Q: What does DFT (PBE) give for WVO₄ (space group Cmmm) (AFM, alternating (001) planes)?
A: The DOS within ~0.4 eV of EF is 0.548 states/eV per atom, the maximum spin magnetic moment on a single atom is 1.159 Bohr magnetons and the ΔE with respect to the FM-initialized state is 6.01 meV per V atom.

Task: estimate the optB88-vdW result for Ta₄MoS₈ (space group P-3m1) (ε_[0001] = +2.25%, uniaxial).
Answer: DOS within ~0.4 eV of EF 0.508 states/eV per atom, E(ε) − E(0) 1.627 meV per atom and stress along the uniaxial loading direction (positive for tension) 1.152 GPa

Task: estimate the DFT (r2SCAN) result for RuCo2NiSi8 (space group Pmmm) (+0.75% biaxial strain in the (001) plane).
Answer: DOS within ~0.4 eV of EF 0.319 states/eV per atom and average in-plane normal stress (+ tensile, − compressive) 1.806 GPa

Q: What does DFT (r2SCAN) give for ZnFeNiO₄ (space group Imma)?
A: The DOS within ~0.4 eV of EF is 0.375 states/eV per atom, the spin polarization P close to the Fermi level is -15.56 % and the maximum spin magnetic moment on a single atom is 2.625 Bohr magnetons.

Task: estimate the DFT (r2SCAN) result for TaAl5 (space group P6322) (remark: doubtful).
Answer: DOS within ~0.4 eV of EF 0.438 states/eV per atom

Task: estimate the LAK result for Li₄CTe₆O (space group P-62m) (remark: doubtful).
Answer: DOS within ~0.4 eV of EF 0.345 states/eV per atom

Q: What does DFT (PBEsol) give for Ag₂Co₇Sn₃ (space group P3m1)?
A: The DOS within ~0.4 eV of EF is 1.157 states/eV per atom, the spin polarization P close to the Fermi level is -59.65 % and the maximum spin magnetic moment on a single atom is 1.615 Bohr magnetons.

Q: What does rSCAN give for TiIrO₄ (space group Pmmm) (ε_[010] = +2%, uniaxial)?
A: The DOS within ~0.4 eV of EF is 0.270 states/eV per atom.